Computed values

crystal & space group & case & method & scalar surface stress ½ Tr f (positive if tensile) [N/m] \\
\hline
SnHg$_{2}$S$_{2}$Br$_{2}$(100) surface & P2$_{1}$/c, #14 & terminated by Br over SnS & r²SCAN+rVV10 & 0.2 \\
monoclinic zinc tungstate(010) surface & - & terminated by 2 O over Zn & r2SCAN meta-GGA & 1.3 \\
sulvanite NbCu$_{3}$Te$_{4}$(110) surface & P$\bar{4}$3m, #215 & terminated by a half layer of Cu$_{2}$Te$_{2}$ over CuNbTe$_{2}$ & r²SCAN+rVV10 & 0.1 \\
In$_{4}$Ni$_{4}$Ca$_{3}$(100) surface & I$\bar{4}$3m, #217 & terminated by 2 In over 2 Ni & r2SCAN meta-GGA & 0.5 \\